First-principles data

LAK with a full core hole on r2SCAN geometries gives an O atom (neighbours Ga at 1.82 Å (which has 4 O), Zn at 2.04 Å (4 O), In at 2.14 Å (6 O), Zn at 2.24 Å (4 O)) in amorphous InGaZnO4 (cooled at 3 K/ps) (defect-free, quenched sample 3, 1 eV broadening, energy scale calibrated to ZnO's measured peak) (remark: not checked against measurements; a learned potential made the glass) an absolute height of the 1st of 2 peaks in the oxygen K-edge absorption spectrum of 1.34 Mb and an absolute height of the 2nd of 2 peaks in the oxygen K-edge absorption spectrum of 0.51 Mb.